Computed values

perovskite SrTiO3 with 2 Nb for Ti and 1 Sr vacancy in 8 formula units, lowest arrangement found, stress-free, space group P2 | HSE06 on r2SCAN+rVV10 geometries (remark: not checked against measurements) | theoretical E_gap: 3.36 eV
the reaction SiI2* → SiI* + I* on Si-terminated TaSi2(10-12) | harmonic transition-state theory on r2SCAN+rVV10//rev-vdW-DF2 (remark: the same calculation in rev-vdW-DF2 missed its lab check on barriers; the surface itself rearranges) | log10 of the reverse rate constant in s⁻¹ at 300 °C, per site at unit coverages: 3.8
oxygen interstitial close to the amorphous SiO₂/amorphous InGaZnO₄ interface, 1.6 Å from interface 2 in a-SiO₂, bonded to 2 O for q = +2 and to 2 Si for q = -2 | HSE06 (remark: one site in one model; a metastable level; the defect moves or rebonds away from this site; not converged with the cell's size; this method missed its lab check; includes rebonding) | mass-weighted distortion ΔQ (0/-1): 20.0 amu^½ Å
HfZrO₄ (hafnium zirconate) [Pc, #7], V_Zr defect, total spin moment of 1 μB in the -1 charge state and 0 μB in the -2 charge state | HSE06 | ε(2-/-) − E_v: 1.86 eV | E_c − ε(2-/-): 3.76 eV
monoclinic HfO2 [P21/c], interstitial N next to interstitial N, in its lowest form at each charge | r2SCAN (remark: not checked against measurements) | lowest principal value of the elastic dipole tensor for q = +4, E_F = E_VBM (positive = expansive): 11.1 eV | intermediate principal double-force moment of the defect (elastic dipole, positive = expansive), charge +4, Fermi level at the top of the valence band: 14.9 eV | largest eigenvalue of the defect force-dipole tensor at charge +4, with the Fermi level at the valence band edge (positive when the defect expands the lattice): 25.5 eV
B-ditantalum pentoxide, Ca_Ta defect | DD-RSH-CAM | emission linewidth at 300 K for electron capture by the -2 charge state: 0.88 eV
amorphous silicon oxycarbide with 9% C and no H (modelled as Si42C10O64), reaction Si-O + HF → Si-F + H-O of one molecule with one Si-O bond, at one 1.67 Å bond picked for a low transition state, with the attacked Si bonded to 4 O, and the leaving O to 2 Si at an angle of 133° to the bond | PBE0-D3(BJ) on r2SCAN+rVV10 geometries (remark: the same calculation in r2SCAN+rVV10 missed its lab check on reaction energies; the glass is a bond-switching model) | reaction energy relative to the gas-phase molecule and the pristine glass (negative = exothermic): -1.86 eV
gas-phase dissociative electron attachment e⁻ + Si(OMe)2 → Si(OMe)⁻ + OCH3 | B2GP-PLYP-D3(BJ)//ωB97X-D3(BJ) (remark: not checked against measurements) | E_th (thermochemical, 0 K): 4.39 eV
Ni on S's site in free-standing monolayer 2H-MoS2 | HSE06 (remark: a hybrid suits the metal reservoir poorly; a lower bound, as the guest's own compounds aren't counted; not checked against measurements) | formation energy in charge state 0, Mo-rich conditions, with Ni in equilibrium with fcc Ni: 1.74 eV | formation energy in charge state 0, S-rich conditions, with Ni in equilibrium with fcc Ni: 3.20 eV
amorphous Ga2O3, O atom (bonded to 4 Ga; 3.42 Å from the defect) at interstitial H (charge -1; as a hydroxyl; nearest metals Ga at 2.4 Å, Ga at 2.7 Å, Ga at 2.8 Å, Ga at 2.9 Å and Ga at 3.1 Å) | LAK on r2SCAN geometries (remark: such values missed their lab check; a learned potential made the glass; metals trap two of the electrons, and in HSE06 such forms are almost never as stable as charge +1) | ¹⁷O quadrupole coupling constant (C_Q): -4.18 MHz
non-crystalline InGaZnO₄, Ga atom (bonded to 5 O; to 4 O without the defect; 2.56 Å from the defect) at an O vacancy holding two H (charge +2; as one H on metal and a hydroxyl; the missing O was bonded to 1 In and 2 Ga; nearest metals Ga at 1.9 Å, Ga at 2.1 Å, In at 2.3 Å, Zn at 2.9 Å and Zn at 3.1 Å) | HSE06 on r2SCAN geometries (remark: such values missed their lab check; a learned potential made the glass; includes a lasting rearrangement of the glass) | C_Q (e²qQ/h) of ⁷¹Ga: -29.9 MHz
gaseous SiHEt2, name: diethylhydridosilicon | binary-encounter-Bethe (BEB) theory on Hartree-Fock orbitals with an ωB97M-V threshold (remark: not checked against measurements) | electron-impact total ionization cross section (TICS) at 8 eV: 0.133 Å² | electron-impact total ionization cross section (TICS) at 10 eV: 0.534 Å² | electron-impact total ionization cross section (TICS) at 12 eV: 0.979 Å² | electron-impact total ionization cross section (TICS) at 15 eV: 2.34 Å² | electron-impact total ionization cross section (TICS) at 20 eV: 5.73 Å² | electron-impact total ionization cross section (TICS) at 30 eV: 10.6 Å²
clean Si(001)-(2×1) surface, gain peak (mostly the symmetric C-H stretch of CH3 bonded to Si) in the infrared difference spectrum (after less before, reacting groups only, field normal to the surface, 20 cm-1 line width) of the step SiH3CH3(g) → SiH2CH3* + H* (at neighbouring atoms of two dimers in one row (bare Si and bare Ge)), in-plane cell area of 2.4 nm² | r2SCAN+rVV10 (remark: not checked against measurements; this method's intensities are noisy on Si and Ge, and weak ones by twofold or more; the product may have lower forms) | gain in integrated IR intensity per cell, taken as that of one line of matching height: 2.6 km/mol
La-doped HfO2/SiO2 on Si(001), O atom (bonded to 2 Si at 1.66 Å and 1 La at 2.98 Å; 2.8 Å into the amorphous SiO2 from the Si/SiO2 interface at the channel's upper face) in a stack | r2SCAN ΔSCF on HSE06 geometries (remark: atoms' shifts narrowly missed their lab check; one small model of the interface) | O 1s core-level shift relative to the mean binding energy inside the amorphous SiO₂ on the channel's top face: 0.43 eV
amorphous In-Ga-Zn oxide (In:Ga:Zn = 2:1:1), O atom (neighbours Ga at 1.86 Å (which has 5 O), Ga at 1.93 Å (5 O), In at 2.16 Å (4 O); 3.34 Å from the defect) at an O vacancy (charge +1; the missing O was bonded to 2 In and 1 Ga; nearest metals In at 1.9 Å, Ga at 2.2 Å, In at 2.2 Å, Zn at 3.8 Å and In at 3.9 Å) | LAK on r2SCAN geometries (remark: a learned potential made the glass; this form is never the stable one in HSE06) | s contribution to the local spin moment in the PAW sphere: 0.003 electrons | n_p↑ − n_p↓ within the atomic PAW sphere: 0.048 electrons
gas-phase reaction CH2NH → CH2N + H | r2SCAN-D4//PBE0-D3(BJ) | ΔH_298K of reaction: 346.7 kJ mol⁻¹
Al(CH₃)₃F(ads) → Al(CH₃)₃(ads) + F(ads) on RhAl(110) with mixed Al/Rh termination | harmonic transition-state theory on RPBE//rev-vdW-DF2 (remark: only an estimate, as no saddle converged) | decadic logarithm of the forward rate coefficient in s⁻¹ at 200 °C: 7.7 | decadic logarithm of the forward rate coefficient in s⁻¹ at 300 °C: 8.3 | decadic logarithm of the forward rate coefficient in s⁻¹ at 400 °C: 8.8 | log10 of the reverse rate constant in s⁻¹ at 300 °C, per site at unit coverages: 9.0
NiAl [Pm-3m], Ga on Al's site | r2SCAN (remark: not checked against measurements) | ΔE_f relative to the most stable Ga site (Ni-rich limit set by E_f = 0 for a native defect): 0.00 eV | ΔE_f relative to the most stable Ga site (Al-rich limit set by E_f = 0 for a native defect): 0.00 eV | ΔE_f relative to the most stable Ga site (midpoint chemical potentials): 0.00 eV
SnCl₃(OH₂) + Cl⁻ channel of DEA to gaseous SnCl₄(OH₂) | PBE0-D3(BJ)//ωB97X-D3(BJ) (remark: not checked against measurements) | E_th (thermochemical, 0 K): -0.15 eV
isolated slab of 8 cation layers cleaved from bulk α-Al₂O₃ (corundum, R3̄c) along the (0001) plane, +2% biaxially strained bare slab, indexed to a 4.8 × 4.8 × 13.0 Å cell | r2SCAN+rVV10 (remark: not checked against measurements) | avg. bond length (cation layer no. 1 from the surface, top/bottom avg.): 1.814 Å | avg. bond length (cation layer no. 2 from the surface, top/bottom avg.): 1.921 Å | avg. bond length (cation layer no. 3 from the surface, top/bottom avg.): 1.925 Å | avg. bond length (cation layer no. 4 from the surface, top/bottom avg.): 1.920 Å
Ge dangling bond with two Ge and one Si back-bond near the SiO₂/Si₀.₂₅Ge₀.₇₅(001) interface, the Si₀.₂₅Ge₀.₇₅ relaxed, 0.5 Å into the Si0.25Ge0.75 from interface 2, total charge 0, reaction: Ge• + H2 → Ge-H + H | HISS (remark: one path at one site in one model; the released atom ends up bonded, not free; more than one step, with one saddle converged; the same calculation in HSE06 missed its lab check) | barrier for the forward reaction: 1.35 eV
the aqueous equilibrium [Fe(C6H6O7)(H2O)4]⁺ ⇌ [Fe(C6H5O7)(H2O)3] + H2O + H⁺, ligand, in any protonation state: citrate | ωB97M-V/C-PCM//B3LYP-D4 with no outer waters and a literature proton hydration energy (remark: the same calculation in ωB97M-V/SMD missed its lab check) | pKa (25 °C): -3.9
wurtzite-type Al₀.₈₃Sc₀.₁₇N with yttrium substituted on 16.7% of the cation sites, zero external stress, random alloy modelled by one Al₃₂Sc₈Y₈N₄₈ SQS | r2SCAN+rVV10 (remark: this method missed its lab check) | square of the thickness-mode electromechanical coupling factor k_t: 16.4 %
gas-phase reaction NbCl4 → NbCl3 + Cl | CCSD(T)//PBE0-D3(BJ) (remark: not checked against measurements) | ΔH_298K of reaction: 392.9 kJ mol⁻¹